Simulation summary

compound; space group; case; functional; remark; result
SiH₂I₂(ads) → SiHI₂(ads) + H(ads) on CoSi₂(111) (Si termination, I precoverage 6.3 nm⁻²); -; simulation cell of 1.12 nm² in the surface plane; rev-vdW-DF2; "this method missed its lab check on clean surfaces' barriers; the layer has a lower arrangement that the search missed"; "reaction barrier measured from the adsorbed reactant 0.91 eV; energy of the activated complex relative to the reactant in the gas phase 0.39 eV"
SiO2 on GaN(1-100); -; "Ga atom (bonded to 3 N at 1.85 to 1.88 Å; 2.4 Å from the defect's centre; 4.6 Å into the GaN from the interface) (the higher in binding energy of 2 such) at an N vacancy (charge +3; 3.4 Å into the GaN from the interface) in a stack"; HSE06 ΔSCF; "atoms' shifts narrowly missed their lab check; one small model of the interface"; Ga 2p binding energy shift with respect to the same atom without the defect 2.10 eV
a 6-atom Sb cluster on Si(100)-(2×1), with one H on each dimer atom; -; lowest form found, unreacted with the surface; HSE06+D3(BJ)//r²SCAN+rVV10; "the same calculation in r2SCAN+rVV10 missed its lab check; rests on an intact structure that is metastable against reacting with the surface"; "binding energy per atom relative to isolated adatoms (positive = bound) 2.06 eV; Eb = (E_slab + n E_atom − E_cluster/slab)/n 2.51 eV; fragmentation energy into adsorbed clusters of 4 and 2 atoms 1.85 eV"
amorphous oxide with a metal composition of In:Ga:Zn = 10:1:1; -; "In atom (neighbours O at 2.10, 2.17, 2.24 and 2.35 Å; nearest metal In at 3.16 Å; 2.08 Å from the defect) with the most spin in its sphere at an O vacancy holding one H (charge 0; as H on metal; the missing O was bonded to 2 In and 1 Ga; nearest metals In at 2.1 Å, Ga at 2.2 Å, In at 2.4 Å, Zn at 3.8 Å and In at 3.9 Å)"; r2SCAN meta-GGA; "not checked against measurements; a learned potential made the glass; it may ionize in a larger cell; this method's Ga and In couplings were 30 to 70% too small in two measured radicals; the isotropic part lacks core polarization; this form is never the stable one in HSE06"; "¹¹⁵In Fermi contact hyperfine coupling 5055 MHz; smallest-magnitude eigenvalue of the In-115 hyperfine matrix 4973 MHz; ¹¹⁵In A-tensor principal value (middle by absolute value) 4975 MHz; principal value of A(¹¹⁵In) with the largest magnitude 5217 MHz"
(0001) surface of fluorinated α-Al₂O₃, 15.3 F atoms/nm²; -; reaction Al* + 3 F* + 3 CH3COOH(g) → Al vacancy + Al(CH3COO)3(g) + 3 HF(g) at a top Al atom (originally bonded to 3 O and 3 F), lateral cell area of 1.37 nm²; rev-vdW-DF2//r²SCAN+rVV10; r2SCAN+rVV10 missed its lab check on which materials etch; overall reaction energy, normalised to the number of atoms removed 3.78 eV
amorphous In-Ga-Zn oxide (In:Ga:Zn = 2:1:3); -; "Zn atom (bonded to 4 O; 2.83 Å from the defect) at an O vacancy (charge +2; the missing O was bonded to 3 In and 1 Zn; nearest metals In at 2.3 Å, In at 2.3 Å, In at 2.4 Å, Zn at 2.8 Å and Zn at 3.3 Å)"; HSE06 on r²SCAN geometries; "such values missed their lab check; a learned potential made the glass"; zinc-67 quadrupolar coupling C_Q 27.7 MHz
amorphous InZnO_x (In/Zn = 1/2); -; "O atom (bonded to 3 In and 1 Zn; 3.20 Å from the defect) at interstitial H (charge -1; as a hydroxyl; nearest metals In at 2.4 Å, Zn at 2.5 Å, Zn at 2.5 Å, In at 2.6 Å and Zn at 3.4 Å)"; HSE06 on r²SCAN geometries; "such values missed their lab check; a learned potential made the glass; it may ionize in a larger cell; metals trap two of the electrons, and in HSE06 such forms are almost never as stable as charge +1"; C_Q (e²qQ/h) of ¹⁷O 3.38 MHz
CuAu-I Ga₀.₅Al₀.₅As; -; substitutional K on the Ga site (K_Ga), atomically ordered alloy; DD-RSH-CAM; this charge state isn't settled; "d_min(K–As), q = -2 2.90 Å; K dopant offset from the lattice site at q = -2 0.87 Å"
BN; F-43m; Sc on B's site, charge 0, atom: B with 4 N at 1.53 to 1.57 Å, 5.1 Å from the defect; r²SCAN ΔSCF; such values missed their lab check, which had only other elements; "binding-energy shift of the B 1s photoemission peak from its position in the defect-free material -0.11 eV; initial-state term of ΔEB(B 1s) (defective minus perfect crystal) -0.12 eV; final-state contribution to the B 1s core-level shift relative to the perfect crystal 0.01 eV"
the reaction Ru(hfac)2(CO)2* → Ru(hfac)2(CO)* + CO* on Ru(0001) precovered with 0.6 hfac per nm²; -; 1.59 nm² cell, hfac: hexafluoroacetylacetonate; RPBE//rev-vdW-DF2; "any barrier to entering the layer is left out; the top lies below the separated reactants or products"; energy of the activated complex relative to the reactant in the gas phase 0.99 eV
additional platinum atom in the amorphous MoN matrix; -; atom relaxed after insertion at the largest voids, unweighted mean over sites; RPBE on r²SCAN geometries; "not checked against measurements; a learned potential made the glass; an estimate, as the glass settled further at some sites"; heat of solution relative to bulk Pt 0.97 eV
ordered AlSb₀.₇₅As₀.₂₅; P4̄3m; substitutional Ni on the Al site (Ni_Al), atomically ordered alloy; HSE06 hybrid DFT; "a charge may not be stable; this method missed its lab check"; minimum stable charge q_min -2 e
Al(CH₂CHCH₂)(N(CH₃)₂)2 adsorbate on the aluminum-terminated Ni₂Al₃ (101̄1) surface; -; -; detailed balance with unit sticking on optB88-vdW//rev-vdW-DF2; the same calculation in rev-vdW-DF2 missed its lab check on binding energies; "log₁₀ of the desorption rate coefficient in s⁻¹ at 200 °C -14.5; log₁₀ of the desorption rate coefficient in s⁻¹ at 300 °C -8.1; log₁₀ of the desorption rate coefficient in s⁻¹ at 400 °C -3.7"
C at an interstitial site near the interface between (0001)-oriented 4H-SiC and its Al₂O₃ overlayer; -; 4.0 Å inside the a-Al₂O₃ layer from interface 2, the (0001̄) C face of 4H-SiC, (1 Al, 2 O) bonding in the +2 charge state, 5 Al in the -4 charge state; HSE06 hybrid DFT; "one site in one model; its depth differs with its charge; this method missed its lab check"; C1̄3 Fermi contact hyperfine constant A_iso of the most spin-polarized atom, charge state -1 54.7 MHz
oxygen-vacancy–hydrogen complex near the interface of amorphous-SiO₂-capped monolayer MoS₂; -; 1.8 angstroms inside the SiO₂ (amorphous) from interface 1; HSE06+D3(BJ); "one site in one model; a metastable level; the passivant doesn't stay bonded at the defect; includes a wider rearrangement of the stack; an unsure charge correction; this method missed its lab check"; +3/+2 transition energy above the valence-band top of single-layer MoS₂ 0.80 eV
NH₃(ads) → NH₂(ads) + H(ads) on Mo(110) at a CH₂CHCHCH₂ precoverage of 1.8 nm⁻²; -; simulation cell of 1.12 nm² in the surface plane; r²SCAN+rVV10//rev-vdW-DF2; "the same calculation in rev-vdW-DF2 missed its lab check on clean surfaces' barriers; the layer has a lower arrangement that the search missed"; "reaction barrier measured from the adsorbed reactant 0.76 eV; activation energy of the reverse reaction from the separately adsorbed products 2.04 eV; change in apparent activation energy relative to the clean surface, both measured from the gas phase 0.12 eV"